Formula	Case	Method	Remark	Result
SiOCH, modeled as methylated amorphous SiO2 with 2.8 Si-CH3 and 1.4 OH per nm²	reaction O-H* + HfCl4 → O-HfCl3* + HCl, 1.45 nm² cell	r²SCAN+rVV10	this method missed its lab check on barriers; one patch of a glass that a learned potential made; the slab may have a lower form	Ea from the adsorbed state 0.69 eV; ETS − E(separated reactants) -0.29 eV
gaseous Al2(C7H10F6NO2)2(Me)4 in the saturated vapor over solid Al2(C7H10F6NO2)2(Me)4 (C7H10F6NO2 has SMILES COCCNCC([O-])(C(F)(F)F)C(F)(F)F)	molecular crystal, space group P21/c, 2 formula units per primitive cell, hypothetical packing copied from the In analogue	r²SCAN+rVV10//rev-vdW-DF2	the same calculation in rev-vdW-DF2 missed its lab check on differences between like compounds; melting and decomposition are ignored	gas-phase mole fraction at the 1 Torr saturation temperature 3.6e-08